First-principles data

Within r2SCAN+rVV10, NaInS2(10-14)/MgAl2O4(110) is found to have an ideal work of separation (W_sep) of 1.06 J m⁻², a minimum atom–atom distance between film and substrate of 2.13 Å and an interfacial dipole energy of 0.186 eV.
Within r2SCAN+rVV10, Mo2B(001)/body-centered cubic W(110) is found to have an ideal work of separation (W_sep) of 6.35 J m⁻², a minimum atom–atom distance between film and substrate of 2.21 Å and a Φ(film) − Φ(substrate) of 0.00119 eV.
CaAl4O7(100)/hexagonal MoTe2(0001) was studied in r2SCAN+rVV10, where its ideal work of separation (W_sep) equals 0.336 J m⁻², its minimum atom–atom distance between film and substrate equals 3.16 Å and its interfacial dipole energy equals -0.0616 eV.
Cu2SiS3(010)/NaI(110) was studied in r2SCAN+rVV10, where its ideal work of separation (W_sep) equals 0.290 J m⁻², its minimum atom–atom distance between film and substrate equals 2.68 Å and its interfacial dipole energy equals 1.46 eV.
Within r2SCAN meta-GGA, lanthanum monosilicide (space group Cmcm, orthorhombic) is found to have a bulk modulus K of 70 GPa.
Fm-3m CaO(100) on Fd-3m Ca2Ta2O7(100) was studied in r2SCAN+rVV10, where its minimum atom–atom distance between film and substrate equals 1.93 Å and its interfacial dipole energy equals -1.25 eV.
Within HSE06 with r2SCAN's spin-orbit shift, the 2D heterostructure Ca(OH)2/WS2 is found to have a calculated band gap of the bottom layer of 2.04 eV and a calculated band gap of the top layer of 5.13 eV.
Within r2SCAN+rVV10, SrNb4O6(001)/Sr3Ti2O7(001) is found to have a minimum atom–atom distance between film and substrate of 2.23 Å and an interfacial dipole energy of 1.65 eV.
Sc4HfN5 (space group Immm) was studied in r2SCAN meta-GGA, where its bulk modulus K equals 226 GPa.
Within r2SCAN+rVV10, NiAl(110)/MgPdF6(21-3-2) is found to have a minimum atom–atom distance between film and substrate of 1.73 Å and an interfacial dipole energy of -3.12 eV.
F-43m BP(110) on F-43m AlAs(110) was studied in r2SCAN+rVV10 with HSE06 band edges, where its valence band offset of the film with respect to the substrate equals 0.448 eV and its conduction band offset of the film with respect to the substrate equals 0.418 eV.
Ag with S in solid solution (650 K) was studied in r2SCAN meta-GGA, where its Gibbs energy of GB segregation equals -0.484 eV, its E_seg at the most stable site equals -0.754 eV and its volume change per dissolved impurity atom equals 1.37 Å^3.